DFT results

Task: estimate the revPBE result for PtFeCo$_6$ (space group Fm$\bar{3}$m).
Answer: density of states within about 0.4 eV of the Fermi energy 1.068 states/eV per atom, electron spin polarization in an energy window around E$_F$ -58.46 % and highest spin magnetic moment among all atomic sites 2.782 μ_B

Q: What does WC give for β-silicon nitride(0001) (4.4 Å film) (remark: doubtful: it includes the strain energy of another functional's geometry)?
A: The E$_{surf}$ is 3.00 J/m².
Experiment gives Si3N4 (phase not stated) a mean surface energy of 1.8 J/m² (clean powder surface).